{"formula": "an N vacancy near the interface of SiO2 on the polar faces of GaN", "case": "1.3 Å into the GaN from interface 1, the Ga face, (0001), of GaN against SiO2", "xc": "HISS", "remark": "one site in one model; one charge is only metastable; the defect moves or rebonds away from this site; includes a wider rearrangement of the stack; the same calculation in HSE06 missed its lab check", "(-1/-2) charge transition level above the VBM of GaN [eV]": 4.95, "(-1/-3) charge transition level above the VBM of GaN [eV]": 4.78}
{"formula": "a Ga vacancy near the interface of Al2O3 on GaN(0001)", "case": "1.6 Å into the GaN from interface 2, the N face, (000-1), of GaN against Al2O3, at a site bonded to 4 N", "xc": "DFT-HSE06", "remark": "one site in one model; the defect moves or rebonds away from this site; this method missed its lab check", "(+3/+2) charge transition level above the VBM of GaN [eV]": 1.04, "Ec − E(+3/+2), GaN [eV]": 2.17, "trap energy ET − EV for the +3/+2 transition, with respect to the a-Al2O3 valence band [eV]": 2.50, "EC − Et (+3/+2, a-Al2O3) [eV]": 2.94, "(+2/-1) charge transition level above the VBM of GaN [eV]": 1.47, "Ec − E(+2/-1), GaN [eV]": 1.74}
{"formula": "N vacancy near the interface of Si3N4 deposited on the polar faces of GaN", "case": "5.5 Å into the amorphous Si3N4 from interface 1, the Ga face, (0001), of GaN against Si3N4, at a site bonded to 3 Si", "xc": "DFT-r2SCAN", "remark": "one site in one model; a metastable level in HSE06; includes a wider rearrangement of the stack; the defect moves or rebonds away from this site; not converged with the cell's size; the same calculation in HSE06 missed its lab check", "(0/-1) charge transition level above the VBM of GaN [eV]": 1.28}